RhMnSbO6 (space group #102); r2SCAN+U; ΔH_f -1.5 eV atom⁻¹
matlockite-type SrIF; an optimally tuned hybrid (PBE-based); tuned short-range Fock exchange fraction α 46.6 %; quadratic spread of the Wannier function used to tune the functional 2.82 Å²